{"formula": "V_C close to the interface between nitrided SiO2 and the polar faces of 4H-SiC", "case": "6.4 Å into the 4H-SiC from interface 1, the Si face, (0001), of 4H-SiC against nitrided SiO2, at a site bonded to 4 Si", "xc": "r²SCAN", "remark": "one site in one model; the same calculation in HSE06 missed its lab check", "Et − Ev (+2/+1), 4H-SiC [eV]": 1.03, "Et − Ev (+1/0), 4H-SiC [eV]": 1.24, "Et − Ev (0/-1), 4H-SiC [eV]": 2.28, "Et − Ev (-1/-2), 4H-SiC [eV]": 2.44}